First-principles data

According to r²SCAN, NaBa2PbH [P4/mmm] has a volume of 31 Å³/atom. At the r²SCAN+rVV10 level, BaCa2Bi2 [Pnma] shows a volume of 38 Å³/atom. According to rev-vdW-DF2, Hf2BiH2 [P-3m1, No. 164] has a density of 12.34 g/cm³, an energy above competing phases of 169 meV/atom and a states at Fermi level of 0.59 per eV per atom. At the r²SCAN+rVV10 level, γ-GaSe [R3m, No. 160] shows an exfoliation energy of 15.0 meV/Å².